tetragonal MgF2, Cd-on-Mg substitution (Cd_{Mg}) by r²SCAN -> net atomic charge of Cd from Bader analysis, defect charge state 0 1.52 e, net atomic charge of Cd from Bader analysis, defect charge state -2 0.22 e